{"compound": "adsorbed CO on Ru(10-15) with preadsorbed O at 8.9 atoms/nm²", "system": "slab area 1.35 × 10⁻¹⁴ cm² per cell", "method": "rev-vdW-DF2", "remark": "the search may have missed a lower arrangement of the layer", "shortest interfacial C–Ru bond, adsorbate C to surface Ru [angstrom]": 1.91, "intra-adsorbate C–O bond length [angstrom]": 1.15}